Simulation summary

With HSEsol, we obtain for Lu substituting for Hf (4-fold site) in Hf3Si2 in P4/mbm (1 in 24) a density of states within about 0.4 eV of the Fermi level of 0.523 states/eV per atom.